When the (11-20) surface plane of indium bismuthide (space group P6$_3$/mmc, no. 194) (4.3-Å-thick slab) is calculated with r²SCAN (remark: doubtful), the D(E) averaged from about 0.4 eV below to about 0.4 eV above E$_F$ is 0.604 states/eV per atom.
When PdSiW (space group P-62m, no. 189) is calculated with LDA, the D(E) averaged from about 0.4 eV below to about 0.4 eV above E$_F$ is 0.620 states/eV per atom.
When Cu$_2$NiO$_4$ (space group Imma, no. 74) is calculated with PBE+U, the D(E) averaged from about 0.4 eV below to about 0.4 eV above E$_F$ is 0.431 states/eV per atom.
We ran GGA-PBEsol on Ti$_{Zr}$ in C15 Ni$_2$Zr (dopant: Ti, 25%) and found that its D(E) averaged from about 0.4 eV below to about 0.4 eV above E$_F$ is 1.094 states/eV per atom.
When a neutral Pt vacancy in C15 NaPt2 (space group Fd-3m) (24-atom cell) is calculated with rSCAN (remark: doubtful), the D(E) averaged from about 0.4 eV below to about 0.4 eV above E$_F$ is 0.410 states/eV per atom.
We ran GGA-PBE on Hf3Mo2WN6 (space group P3) and found that its D(E) averaged from about 0.4 eV below to about 0.4 eV above E$_F$ is 0.178 states/eV per atom and its energy relative to the composition-weighted average of HfWN$_2$ and HfMoN$_2$ in their P-6 forms is -7.771 meV atom⁻¹.
When Br$_{Te}$ (next to 3 W) in S$_2$Te$_2$VW (space group P3m1, no. 156) (dopant: Br, 25%) is calculated with LDA, the D(E) averaged from about 0.4 eV below to about 0.4 eV above E$_F$ is 0.611 states/eV per atom, the spin polarization near E$_F$ is -10.75 %, the net spin magnetization integrated over the cell is 1.212 Bohr magnetons and the maximum site-projected spin moment is 0.522 Bohr magnetons.
When neutral V$_{Si}$ in nickel monosilicide (space group Pmmn, no. 59) (supercell of 32 atoms) is calculated with GGA-PBEsol, the D(E) averaged from about 0.4 eV below to about 0.4 eV above E$_F$ is 0.234 states/eV per atom.
When Cu$_{Ni}$ (site 1 of 3) in Fe$_3$Ni$_5$PdPt$_3$ (space group Pmmm, no. 47) (dopant: Cu, 20%) is calculated with GGA-PBEsol, the D(E) averaged from about 0.4 eV below to about 0.4 eV above E$_F$ is 0.948 states/eV per atom, the spin polarization near E$_F$ is -51.43 %, the net spin magnetization integrated over the cell is 13 Bohr magnetons and the maximum site-projected spin moment is 3.063 Bohr magnetons.
We ran r2SCAN+D3(BJ)-ATM on FTa$_2$ (space group Fmmm, no. 69) and found that its D(E) averaged from about 0.4 eV below to about 0.4 eV above E$_F$ is 0.612 states/eV per atom.
When Al$_2$CuRh (space group Pmm2, no. 25) is calculated with SCAN, the D(E) averaged from about 0.4 eV below to about 0.4 eV above E$_F$ is 0.284 states/eV per atom.
We ran LDA on Au$_2$MgPbSn$_2$ (space group R3m, no. 160) and found that its D(E) averaged from about 0.4 eV below to about 0.4 eV above E$_F$ is 0.392 states/eV per atom.
We ran LDA on neutral V$_{Nb}$ (site 4 of 4) in BC$_3$Nb$_6$ (space group C2, no. 5) (supercell of 30 atoms) and found that its D(E) averaged from about 0.4 eV below to about 0.4 eV above E$_F$ is 0.420 states/eV per atom.
We ran GGA-PBEsol on a neutral Ir vacancy in Lu2IrAgBi2 (space group R3m) (24-atom cell) and found that its D(E) averaged from about 0.4 eV below to about 0.4 eV above E$_F$ is 0.226 states/eV per atom.
When Hf$_2$SSe$_2$Te (space group P3m1, no. 156) is calculated with PBE+D3(BJ), the D(E) averaged from about 0.4 eV below to about 0.4 eV above E$_F$ is 0.465 states/eV per atom.
When N$_{O}$ (site 2 of 4) in orthorhombic La-123 (dopant: N, 14.3%) is calculated with GGA-PBEsol, the D(E) averaged from about 0.4 eV below to about 0.4 eV above E$_F$ is 0.421 states/eV per atom.
We ran GGA-PBE on Sc substituting for Hf in HfTiGe2Si2 (space group F222) (12.5% Sc) and found that its D(E) averaged from about 0.4 eV below to about 0.4 eV above E$_F$ is 0.362 states/eV per atom.
We ran GGA-PBE on Nb$_{Ti}$ in CuSbTi (space group P6$_3$/mmc, no. 194) (1 in every 12 substituted) and found that its D(E) averaged from about 0.4 eV below to about 0.4 eV above E$_F$ is 0.958 states/eV per atom.
When NbSe$_2$Te$_6$W$_3$ (space group Pm, no. 6) is calculated with PBE+D3(BJ), the D(E) averaged from about 0.4 eV below to about 0.4 eV above E$_F$ is 0.318 states/eV per atom.
When Cl$_{Se}$ (next to 3 Sb) in SbSe$_4$V (space group P-6m2, no. 187) (dopant: Cl, 25%) is calculated with MS2, the D(E) averaged from about 0.4 eV below to about 0.4 eV above E$_F$ is 0.238 states/eV per atom, the spin polarization near E$_F$ is 36.09 %, the net spin magnetization integrated over the cell is 1.056 Bohr magnetons and the maximum site-projected spin moment is 1.126 Bohr magnetons.
When Mo substituting for Fe in bcc Fe (space group Im-3m) (1 in 32) is calculated with GGA-PBEsol (remark: doubtful), the D(E) averaged from about 0.4 eV below to about 0.4 eV above E$_F$ is 0.869 states/eV per atom, the spin polarization near E$_F$ is 27.51 %, the net spin magnetization integrated over the cell is 65.59 Bohr magnetons and the maximum site-projected spin moment is 2.329 Bohr magnetons.
When Co$_3$FeMn$_2$Ni$_6$ (space group Pmm2, no. 25) is calculated with WC, the D(E) averaged from about 0.4 eV below to about 0.4 eV above E$_F$ is 1.121 states/eV per atom, the spin polarization near E$_F$ is -12.94 % and the maximum site-projected spin moment is 3.029 Bohr magnetons.
We ran GGA-PBEsol on Al$_6$Nb$_4$Si$_3$Zn$_3$ (space group Pmm2, no. 25) and found that its D(E) averaged from about 0.4 eV below to about 0.4 eV above E$_F$ is 0.275 states/eV per atom.
When CoAgAl2 (space group P4/mmm) (under -3% of biaxial strain in the (001) plane (on the ordered crystal's own axes)) is calculated with LDA, the D(E) averaged from about 0.4 eV below to about 0.4 eV above E$_F$ is 0.456 states/eV per atom and the maximum site-projected spin moment is 0.004 Bohr magnetons.
When MoO$_4$Si (space group Cmmm, no. 65) is calculated with GGA-PBE (remark: doubtful: the cell's symmetry or starting geometry may have kept it from a lower structure), the D(E) averaged from about 0.4 eV below to about 0.4 eV above E$_F$ is 0.339 states/eV per atom.
We ran LDA on AlC$_2$W$_3$ (space group P6$_3$/mmc, no. 194) and found that its D(E) averaged from about 0.4 eV below to about 0.4 eV above E$_F$ is 0.626 states/eV per atom, its polycrystalline shear modulus in the Voigt-Reuss-Hill approximation is 108.4 GPa, its E$_{VRH}$ is 285.7 GPa, its elastic tensor component C$_{11}$ is 398.4 GPa, its elastic tensor component C$_{12}$ is 186.0 GPa and its elastic tensor component C$_{13}$ is 192.8 GPa.
We ran r²SCAN on Mo$_4$TaY (space group F-43m, no. 216) and found that its D(E) averaged from about 0.4 eV below to about 0.4 eV above E$_F$ is 0.550 states/eV per atom.
When P$_{Ge}$ in GeSi$_7$ (space group R3, no. 146) (1 in every 4 substituted) is calculated with GFN1-xTB (tight binding), the D(E) averaged from about 0.4 eV below to about 0.4 eV above E$_F$ is 0.224 states/eV per atom.
When CoCu$_2$Ni (space group Cm, no. 8) is calculated with GGA-PBE, the D(E) averaged from about 0.4 eV below to about 0.4 eV above E$_F$ is 1.006 states/eV per atom, the spin polarization near E$_F$ is -61.31 % and the maximum site-projected spin moment is 1.713 Bohr magnetons.
We ran GGA-PBE on neutral Ta$_{i}$ in tantalum carbide (space group P6$_3$/mmc, no. 194) (supercell of 32 atoms) and found that its D(E) averaged from about 0.4 eV below to about 0.4 eV above E$_F$ is 0.380 states/eV per atom.
When Sn$_{Ti}$ in N$_2$TiZr (space group R-3m, no. 166) (1 in every 7 substituted) is calculated with GGA-PBEsol, the D(E) averaged from about 0.4 eV below to about 0.4 eV above E$_F$ is 0.365 states/eV per atom.
When the (11-20) surface of MnSb (space group P63/mmc) (6.0 Å film) is calculated with GGA-PBEsol, the D(E) averaged from about 0.4 eV below to about 0.4 eV above E$_F$ is 0.734 states/eV per atom, the spin polarization near E$_F$ is -3.47 % and the maximum site-projected spin moment is 3.433 Bohr magnetons.